chromium platinum sulfide (CrPtS₄) in P2/m, -0.75% axial strain in the [001] direction / rev-vdW-DF2 / lattice constant a 5.019 Å / lattice constant b 3.505 Å / lattice parameter c 5.948 Å / theoretical density 5.958 g/cm3 / mean NN distance 2.367 Å / minimum first-shell coordination distance d_min of S 2.355 Å
tantalum platinum silicide (TaPtSi) in F-43m / DFT (PBEsol) / lattice constant a 5.951 Å / theoretical density 12.73 g/cm3 / mean NN distance 2.577 Å
NiAgCu₂ intermetallic in P2₁/m, under biaxial strain of -1% in the (010) plane / DFT (PBEsol) / lattice constant a 4.500 Å / lattice constant b 2.668 Å / lattice parameter c 8.411 Å / theoretical density 9.822 g/cm3 / mean NN distance 2.494 Å / minimum first-shell coordination distance d_min of Ag 2.610 Å
zirconium molybdenum sulfide (ZrMoS₄) in P-6m2, -0.8% axial strain in the [0001] direction / PBE+D3(BJ) / lattice constant a 3.337 Å / lattice parameter c 11.92 Å / theoretical density 4.554 g/cm3 / mean NN distance 2.483 Å / minimum first-shell coordination distance d_min of Zr 2.523 Å / maximum distance from Zr to its first-shell neighbors 2.523 Å
Ag₂CoSn intermetallic in Pm, non-spin-polarized / DFT (PBEsol) / lattice constant a 5.400 Å / lattice constant b 4.342 Å / lattice parameter c 5.529 Å / theoretical density 10.08 g/cm3 / mean NN distance 2.638 Å
MnCoPtNi intermetallic in Pmmm, under biaxial strain of +4.5% in the (001) plane / DFT (PBE) / lattice constant a 3.847 Å / lattice constant b 3.861 Å / lattice parameter c 3.567 Å / theoretical density 11.52 g/cm3 / mean NN distance 2.623 Å / minimum first-shell coordination distance d_min of Ni 2.623 Å
tantalum niobium oxide (TaNbO₅) in Pmn2₁, under biaxial strain of -1.5% in the (010) plane / DFT (PBEsol) / lattice constant a 3.776 Å / lattice constant b 3.939 Å / lattice parameter c 12.76 Å / theoretical density 6.192 g/cm3 / mean NN distance 1.863 Å / minimum first-shell coordination distance d_min of Nb 1.786 Å
ScGe2SbTe5 in P3m1, -1% biaxial strain in the (0001) plane / rev-vdW-DF2 / lattice constant a 4.173 Å / lattice parameter c 17.18 Å / theoretical density 6.088 g/cm3 / mean NN distance 2.919 Å / minimum first-shell coordination distance d_min of Sb 2.963 Å / maximum distance from Sb to its first-shell neighbors 3.267 Å
Ag in R-3m / DFT (PBEsol) / lattice constant a 2.873 Å / lattice parameter c 21.05 Å / theoretical density 10.71 g/cm3 / mean NN distance 2.866 Å / min. NN distance for Ag 2.866 Å [lab value: Ag (Fm-3m): density = 10.5 g/cm³ (pure)]
Ba₂Bi intermetallic in I4/mmm / DFT (PBE) / lattice constant a 5.372 Å / lattice parameter c 19.31 Å / theoretical density 5.763 g/cm3 / mean NN distance 3.643 Å / minimum first-shell coordination distance d_min of Ba 3.598 Å / maximum distance from Ba to its first-shell neighbors 4.673 Å
mercury zinc sulfide (HgZnS₂) in P3m1, -2% axial strain in the [11-20] direction / DFT (PBE) / lattice constant a 4.029 Å / lattice parameter c 20.16 Å / theoretical density 5.888 g/cm3 / mean NN distance 2.437 Å / minimum first-shell coordination distance d_min of S 2.346 Å / maximum distance from S to its first-shell neighbors 2.560 Å
Pt₃Pb₂TeS in R3m, -1.5% axial strain in the [0001] direction / DFT (PBE) / lattice constant a 6.364 Å / lattice parameter c 14.30 Å / theoretical density 11.52 g/cm3 / mean NN distance 2.551 Å / minimum first-shell coordination distance d_min of S 2.326 Å / maximum distance from S to its first-shell neighbors 2.326 Å
Mo₃Ru₅ intermetallic in Pmm2, under biaxial strain of +3% in the (001) plane / r2SCAN meta-GGA / lattice constant a 2.848 Å / lattice constant b 9.017 Å / lattice parameter c 4.621 Å / theoretical density 11.10 g/cm3 / mean NN distance 2.702 Å / minimum first-shell coordination distance d_min of Mo 2.699 Å
Cs2AgScCl6 in P4/mmm, +1.5% biaxial strain in the (001) plane / DFT (PBEsol) / lattice constant a 5.178 Å / lattice parameter c 10.78 Å / theoretical density 3.628 g/cm3 / mean NN distance 2.705 Å / minimum first-shell coordination distance d_min of Sc 2.389 Å / maximum distance from Sc to its first-shell neighbors 2.589 Å
gallium aluminum nitride (GaAlN₂) in P4/mmm, -2% axial strain in the [001] direction / DFT (PBE) / lattice constant a 2.973 Å / lattice parameter c 4.096 Å / theoretical density 5.719 g/cm3 / mean NN distance 2.048 Å / minimum first-shell coordination distance d_min of Ga 2.048 Å / maximum distance from Ga to its first-shell neighbors 2.102 Å
tantalum molybdenum carbide (TaMo₂C₃) in P-6m2, -1.6% axial strain in the [0001] direction / DFT (PBE) / lattice constant a 2.970 Å / lattice parameter c 16.82 Å / theoretical density 10.57 g/cm3 / mean NN distance 2.197 Å / minimum first-shell coordination distance d_min of Ta 2.230 Å / maximum distance from Ta to its first-shell neighbors 2.273 Å